We ran r²SCAN on AlCr3C2 (#187) and found that its formation energy is 0.0 eV per atom.

When chalcopyrite CdSnP2 (I-42d) is calculated with HSE06 with spin-orbit coupling where it matters, at 300 K, the density of states effective mass of holes calculated with the HSE06 hybrid functional is 0.43 m₀.

When Zr2CTe (#160) is calculated with r²SCAN, the crystal density is 7.34 g/cm^3, the energy above the lowest-energy combination of other phases is 19 meV per atom, the cohesive energy per atom is 6.35 eV per atom and the D(E_F) is 0.18 per eV per atom.

We ran r²SCAN+rVV10 on YbNaS2 (#166) and found that its formation energy is -1.9 eV per atom.

When the (0001) facet of Bi5SnPt3 (#157) is calculated with r²SCAN (remark: on the Sn side of (0001), C nearest to Bi, O to Bi and Sn), the E_FS(CO2 dissociation, adjacent fragments, r²SCAN) is 2.06 eV.

We ran r²SCAN+D4 on ordered Ta2Se0.5S0.5 (#99) and found that its G is 55 GPa and its Young's modulus (Y) is 135 GPa.

We ran the study of doping limits (r²SCAN, against HSE06's band edges) on Mg2PN3 (Cmc21) and found that its n-type dopability limit below the conduction-band minimum (CBM) is 1.30 eV, its p-type doping limit above the VBM is -0.01 eV and its larger of the doping-limit offsets E_C − E_lim(n) and E_lim(p) − E_V is 1.30 eV.

We ran DD-r²SCANH with spin-orbit coupling on rhombohedral NbKO3 and found that its lowest direct band-to-band transition energy minus band gap in DD-r2SCANH is 0.91 eV.

We ran r²SCANh on Al8In24AsP31 (#160) and found that its calculated band gap E_g is 2.2 eV.

We ran r²SCAN on the (101) facet of FeVAs2 (#60) (slab: large) and found that its meta-GGA (r2SCAN) adsorption energy for *H is -0.53 eV, its OH adsorption energy using the regularized-restored SCAN (r²SCAN) functional is -1.429 eV and its r2SCAN adsorption energy of H relative to that of OH is 0.90 eV.

We ran rev-vdW-DF2 on Zn2AuCs (#160) and found that its formation energy is -0.2 eV per atom.

We ran a fit to the RPA's screening (on r²SCAN's bands) on HgAg2GeTe2S2 (#5) and found that its inverse screening radius is 1.20 Å⁻¹.

We ran r²SCAN on Au16WY15 (#225) (no spin) and found that its crystal density is 10.72 g/cm^3, its cohesive energy per atom is 4.66 eV per atom and its D(E_F) is 0.59 per eV per atom.

We ran HSE06 on ZnLaSbO (#129) and found that its calculated band gap E_g is 0.6 eV.

We ran r²SCAN on Sm2Hf2O7 (Fd-3m) and found that its depth of the electron polaron state below the conduction band minimum is 2.30 eV and its energy gain on self-trapping of an excess electron is 0.75 eV.

We ran r²SCAN+U on V2CuO6 (#2) (remark: the magnetic order is undecided) and found that its magnetic moment per atom is 0.0 μ_B/atom.

We ran r²SCAN on Ag9Mg3La2 (#21) and found that its formation energy is -0.3 eV per atom.

When the (20-1) surface of Mg16HfTi7O32 (C2) is calculated with r²SCAN, the surface energy σ is 1.6 J/m^2.

We ran PET-MAD, on structures that it relaxed and DFT didn't on the (10-14) facet of TaZrC2 (#166) (remark: on (10−14), with the saddle 0.39 eV below the gas) and found that its energy barrier for dissociating gaseous H2O on the surface from a machine learning force field (MLFF), with structures optimised by the same model is 0.00 eV.

When B11 AgTi (#129) is calculated with r²SCAN, the proportion of the equilibrium crystal habit covered by {001} faces is 33.5 %.

We ran the study of a defect in HSE06 (with r²SCAN+rVV10's lattice and size correction) on Ge on In's site in InSiTe3 (P-31m) and found that its donor level below the CBM (HSE06) is 0.82 eV, its defect acceptor charge transition level (CTL) relative to E_V from the HSE06 hybrid functional is 0.37 eV and its deepest defect transition level measured from the nearer of the VBM and CBM (HSE06) is 0.37 eV.

We ran a learned potential, on slabs that it relaxed and DFT didn't on MgSnAs2O8 (#12) and found that its area-weighted surface energy of the Wulff shape (MLIP-relaxed slabs, no DFT relaxation) is 0.94 J/m^2, its area fraction of the dominant facet family in the Wulff shape (MLIP-relaxed slabs, no DFT relaxation) is 38 %, its equilibrium crystal shape (ECS) flatness (slabs relaxed by ML potential, not DFT) is 1.69, its Wulff shape elongation (MLIP-relaxed slabs, no DFT relaxation) is 1.14 and its sphericity Ψ of the Wulff construction from slabs optimized with a machine-learned interatomic potential and not with DFT is 0.852.

We ran r²SCAN on InGd3Si (#65) and found that its bulk modulus B is 63 GPa.

We ran r²SCAN on PtAgTeO6 (#15) and found that its formation energy is -0.7 eV per atom.

We ran r²SCAN on the (10-1) surface of Zr3NiGe3 (C2/m) (no spin) and found that its vacuum work function is 3.6 eV.

We ran r²SCAN on the (12-2) facet of GaFe4Mn (#2) and found that its vacuum work function is 4.6 eV.

We ran r²SCAN on GaPt5Sc6 (#65) and found that its crystal density is 10.15 g/cm^3, its energy above the lowest-energy combination of other phases is 24 meV per atom, its cohesive energy per atom is 5.82 eV per atom and its D(E_F) is 0.55 per eV per atom.

When EuNiIn5 (P4/mmm) is calculated with r²SCAN, the formation energy is -0.4 eV per atom.

When the (110) facet of CoHoC (#131) is calculated with r²SCAN, the vacuum work function is 3.5 eV.

We ran r²SCANh on Sr7RhRu8F48 (P1) and found that its crystal density is 4.76 g/cm^3 and its energy above the lowest-energy combination of other phases is 18 meV per atom.

We ran r²SCAN on Sc2ZrN3 (Immm) and found that its crystal density is 5.34 g/cm^3, its energy above the lowest-energy combination of other phases is -1 meV per atom, its cohesive energy per atom is 6.82 eV per atom and its D(E_F) is 0.19 per eV per atom.

When Ga3Co2Ca (#63) is calculated with r²SCAN, the crystal density is 6.20 g/cm^3, the energy above the lowest-energy combination of other phases is 25 meV per atom, the cohesive energy per atom is 3.68 eV per atom and the D(E_F) is 0.52 per eV per atom.